Calculated properties

Ti3Nb2C2N3 in R3m, rhombohedral (+0.75% (0001) biaxial strain) was studied in DFT (PBE), where its strain component in the direction normal to (0001) equals -0.573 %.
Within DFT (PBE), Hg2Zn5S6Se in R3m, rhombohedral (-1.5% (0001) biaxial strain) is found to have a strain component in the direction normal to (0001) of 1.006 %.
LaN3O6 in R3m, rhombohedral (-2.4% (0001) biaxial strain) was studied in DFT (PBEsol), where its strain component in the direction normal to (0001) equals 2.036 %.
Within DFT (PBEsol), TaNb2N3 in P-6m2 (+1.5% biaxial strain in the (0001) plane) is found to have a strain component in the direction normal to (0001) of -0.525 %.
Within DFT (PBEsol), wurtzite cadmium sulphide (-1.2% (0001) biaxial strain) is found to have a strain component in the direction normal to (0001) of 1.131 %.
Within DFT (PBE), Fe2Ni in P-3m1, trigonal (-1.2% (0001) biaxial strain) is found to have a strain component in the direction normal to (0001) of 0.586 %.
ZrWMo2N4 in P-3m1, trigonal (+1.2% (0001) biaxial strain) was studied in DFT (PBE), where its strain component in the direction normal to (0001) equals -0.624 %.
Within DFT (PBE), Ge5Si3 in P3m1, trigonal (+3% (0001) biaxial strain) is found to have a strain component in the direction normal to (0001) of -0.946 %.
Within DFT (PBEsol), Ag3AsO3 in R3c, rhombohedral (+1% (0001) biaxial strain) is found to have a strain component in the direction normal to (0001) of -1.048 %.
Within DFT (PBE), MoCo in R-3m, rhombohedral (-0.75% (0001) biaxial strain) is found to have a strain component in the direction normal to (0001) of 0.385 %.
Cu3Zn2 in R-3m, rhombohedral (+1.5% (0001) biaxial strain) was studied in DFT (PBE), where its strain component in the direction normal to (0001) equals -1.460 %.
BAlNP in R3m, rhombohedral (-1% (0001) biaxial strain) was studied in DFT (PBEsol), where its strain component in the direction normal to (0001) equals 0.306 %.
Within DFT (PBEsol), InAlCO in P3m1 (-2.4% biaxial strain in the (0001) plane) is found to have a strain component in the direction normal to (0001) of 1.841 %.
WMoSe4 in P-6m2, hexagonal (+0.8% (0001) biaxial strain) was studied in rev-vdW-DF2, where its strain component in the direction normal to (0001) equals -0.379 %.
In4Te2SeS in P3m1, trigonal (-0.75% (0001) biaxial strain) was studied in PBE+D3(BJ), where its strain component in the direction normal to (0001) equals 0.548 %.
Within DFT-LDA, InAlNSb in R3m (-2% biaxial strain in the (0001) plane) is found to have a strain component in the direction normal to (0001) of 1.694 %.
MgS (magnesium sulphide) in P3m1, trigonal (+2% (0001) biaxial strain) was studied in DFT (PBE), where its strain component in the direction normal to (0001) equals -1.583 %.
W3ZrS4Se4 in P-6m2, hexagonal (+2.4% (0001) biaxial strain) was studied in PBE+D3(BJ), where its strain component in the direction normal to (0001) equals -1.016 %.
Cd4As2S in P3m1, trigonal (-3% (0001) biaxial strain) was studied in DFT (PBEsol), where its strain component in the direction normal to (0001) equals 1.679 %.
Within DFT (PBEsol), NaMo6Se8 in R-3, rhombohedral (+2.4% (0001) biaxial strain) is found to have a strain component in the direction normal to (0001) of -1.062 %.
Within DFT (PBEsol), CoNiCu2 in P3m1, trigonal (-0.8% (0001) biaxial strain) is found to have a strain component in the direction normal to (0001) of 0.506 %.
BeZnSeTe in P3m1 (+1.5% biaxial strain in the (0001) plane) was studied in DFT (PBE), where its strain component in the direction normal to (0001) equals -0.601 %.
InGaS2 in R3m (-1% biaxial strain in the (0001) plane) was studied in PBE+D3(BJ), where its strain component in the direction normal to (0001) equals 0.572 %.
Within DFT (PBEsol), GaBP2 in P3m1 (+1.6% biaxial strain in the (0001) plane) is found to have a strain component in the direction normal to (0001) of -0.406 %.